the study of a defect (r²SCAN, along one configuration coordinate) gives a C atom occupying a N lattice site in ordered Ga<sub>0.25</sub>Al<sub>0.75</sub>N (Pm, monoclinic) a defect electron-phonon coupling strength (Huang-Rhys S) of 9.3 and a RT width of the acceptor PL band of 0.591 eV.

r²SCAN+rVV10 gives the (110) chalcopyrite As<sub>2</sub>SnZn surface (remark: on (110), S next to Sn, H to As) an energy barrier for H<sub>2</sub>S dissociation from the molecularly adsorbed state with the chosen functional of 0.11 eV, a transition-state energy for H<sub>2</sub>S dissociation with the trial's functional of -0.75 eV and a dissociative adsorption energy of H<sub>2</sub>S (adjacent fragments) with the functional used in this run of -1.38 eV.

r²SCAN+rVV10 predicts that PdPtTe<sub>3</sub> (R-3m, rhombohedral) has a net magnetization of 0.00 Bohr magnetons per atom.

r²SCAN+U predicts that monoclinic O<sub>3</sub>V<sub>2</sub> has a ρ<sub>calc</sub> of 4.91 g/cm^3 and a signed distance to the hull of all other phases (positive above) of -47 meV per atom. In the lab, O3V2 (R-3c) shows a density of 4.87 g/cm³ (293 K).

r²SCAN+rVV10 gives Cu<sub>2</sub>O<sub>2</sub>Pb (C2/c, monoclinic) a ρ<sub>calc</sub> of 8.28 g/cm^3, a signed distance to the hull of all other phases (positive above) of 18 meV per atom and a cohesive energy E<sub>c</sub> of 4.20 eV atom⁻¹.

r²SCAN gives Ag2S3 (Fdd2) an average volume per atom of 23.6 Å³/atom.

r²SCAN predicts that the (110) surface of alpha′-Ag3In (Pm-3m) has an E<sub>surf</sub> of 0.87 J/m².

HSE predicts that Bi<sub>2</sub>Ca<sub>2</sub>SSr<sub>2</sub> (I4/mmm, tetragonal) has a theoretical smallest direct gap of 1.26 eV and a theoretical E<sub>g</sub> (with SOC) of 0.76 eV.